r2SCAN predicts that an H atom (of a hydroxyl; nearest O at 0.981 and 2.16 Å; its O has Ga at 1.97 Å (which has 4 O), In at 2.14 Å (5 O), Zn at 2.47 Å (4 O)) at interstitial H (charge +1; as a hydroxyl; nearest metals Ga at 2.4 Å, In at 2.7 Å, Zn at 2.9 Å, In at 2.9 Å and Zn at 3.2 Å) in low-density amorphous InGaZnO₄ (4.75 g/cm³) (remark: such values missed their lab check, which had only other elements; a learned potential made the glass) has a ²H quadrupole coupling C_Q (eQV_zz/h) of 0.249 MHz and an EFG tensor asymmetry of 0.09.